reaction dmpd* + O* → CH3C(CH2)CC(CH2)CH3* + OH* on Ru(10-11), dmpd: 2,4-dimethylpentadienyl | rev-vdW-DF2 (remark: not checked against measurements) | reaction energy (each species adsorbed separately) 0.18 eV
HfI4 on F- and NH-terminated β-Si3N4(0001) (6.0 and 6.0 per nm², respectively), coverage 0.67 per nm², intact | r2SCAN+rVV10 | net Bader charge on the adsorbate 0.08 e | vacuum level shift on adsorption 0.05 eV
MgO in Fm-3m, Cr on Mg's site, in its lowest form at each charge | hybrid DFT (HSE06) (remark: not checked against measurements) | transition level above valence band (+1/0) 4.48 eV | pressure coefficient of the transition level's height above the valence band (+1/0) 25 meV/GPa | pressure coefficient of the transition level's depth below the conduction band (+1/0) 40 meV/GPa
amorphous In-Ga mixed oxide with a molar In-to-Ga ratio of 1:5, O atom (neighbours Ga at 1.87 Å (which has 4 O), Ga at 1.90 Å (5 O), Ga at 1.93 Å (4 O); 2.35 Å from the defect) at interstitial H (charge -1; as H on metal; nearest metals Ga at 1.7 Å, Ga at 1.8 Å, Ga at 2.3 Å, Ga at 2.8 Å and In at 3.3 Å) | DFT (r2SCAN) (remark: such values missed their lab check; a learned potential made the glass; usually not the lowest form at this charge) | quadrupole coupling C_Q of ¹⁷O 5.36 MHz | field-gradient asymmetry η 0.50
amorphous In-Ga-Zn-O (In:Ga:Zn = 1:3:6), Zn atom (bonded to 4 O; 3.25 Å from the defect) at an O vacancy holding one H (charge +1; as H on metal; the missing O was bonded to 1 Ga and 3 Zn; nearest metals Zn at 1.7 Å, Zn at 1.9 Å, Zn at 2.2 Å, Ga at 2.9 Å and Zn at 2.9 Å) | DFT (r2SCAN) (remark: such values missed their lab check; a learned potential made the glass) | quadrupole coupling C_Q of ⁶⁷Zn 20.7 MHz | field-gradient asymmetry η 0.60
diamond cubic Si, defect pair of a substitutional B atom and interstitial Li, charge 0, atom: B with 4 Si at 2.09 to 2.13 Å and 1 Li at 2.20 Å, part of the defect | HSE06 ΔSCF on r2SCAN geometries (remark: such values missed their lab check, which had only other elements; one k-point can split like atoms by about 0.3 eV) | core-level B 1s binding-energy shift (relative to B on Si's site at charge -1) 0.67 eV
bixbyite In2O3, defect pair of F substituting for O and Mg substituting for In, in its lowest form at each charge | hybrid DFT (HSE06) (remark: the supercell may bias an open shell's anisotropy; not checked against measurements) | lowest principal value of the elastic dipole (positive if it expands the crystal) (charge +1, Fermi level at the valence band top) -2.3 eV | middle principal value of the elastic dipole (positive if it expands the crystal) (charge +1, Fermi level at the valence band top) -2.1 eV | highest principal value of the elastic dipole (positive if it expands the crystal) (charge +1, Fermi level at the valence band top) -0.4 eV
self-trapped hole center in the peroxide configuration (q = +2) in amorphous In-Ga-Zn oxide (4:1:1 cation ratio), mean over sites at the top of the valence band | DFT (r2SCAN) (remark: a learned potential made the glass; not checked against measurements, and a related check on crystals missed) | transition level below conduction band (+2/0) 1.11 eV | transition level above valence band (+2/0) 0.06 eV
bare, unpassivated (001) surface of the C54 polymorph of TiSi2, F atom (bonded to Ti of the surface; one of 2 alike) of reacted XeF2 (split into Xe (on Ti) and 2 × F (on Ti)), coverage 0.64 per nm² | PBEsol ΔSCF on r2SCAN+rVV10 geometries (remark: its lab check passed, but had no case like this; the thin slab distorts; the surface is metastable, as it has a lower form; other products may be lower) | core-level F 1s binding energy (from the Fermi level, calibrated to one measured line) 683.83 eV
bare TiN(100), RuO4 adsorbed on a full inhibitor layer of pivalic acid (bound by tBuCOOH → C5H9O2* + ½ H2; 3.9 per nm²), less one molecule per cell,, 1.78 nm² cell | optB88-vdW//r2SCAN+rVV10 (remark: not checked against measurements; its electronic state is in doubt) | molecular adsorption energy (negative if bound) -3.98 eV
gas-phase dissociation HfCp2F⁺ → HfCpF + Cp⁺ | ωB97M-V//ωB97X-D3(BJ) (remark: not checked against measurements; spin-contaminated) | dissociation energy at 0 K 7.00 eV
gaseous Co(N(CH3)2)(CO)3 | PW6B95-D3(BJ)//ωB97X-D3(BJ) (remark: a ground state's spin is unsure) | energy of the singlet relative to the triplet 17.6 kJ/mol